Computed values

Task: estimate the DFT (r2SCAN) result for ReAl (Pm-3m).
Answer: density 12.59 g/cm³, mean distance to the nearest neighbour 2.634 Å, lattice constant a 3.041 Å and mean distance from the Re site to its 8 nearest neighbours 2.634 Å

Task: estimate the DFT (r2SCAN) result for BaScAl2O6 (R-3).
Answer: density 3.884 g/cm³, mean distance to the nearest neighbour 1.983 Å, lattice constant a 5.124 Å, lattice constant c 18.74 Å and mean distance from the Al site to its 3 nearest neighbours 1.882 Å